Calculations on monoclinic InAl4AsPSb3 (space group No. 8) with DFT-HSE06 yield an E_form of -0.37 eV atom⁻¹.

Calculations on orthorhombic Li3Ta2NbO9 (space group No. 65) with SevenNet-l3i5 (machine-learned potential) yield an E_form of -2.49 eV atom⁻¹.

Calculations on monoclinic Ca2BiNbO6 (space group No. 12) with DFT-PBEsol yield an E_form of -2.57 eV atom⁻¹.

Calculations on tetragonal AuSb (space group No. 139) with vdW-DF3-opt2 yield an E_form of -0.01 eV atom⁻¹.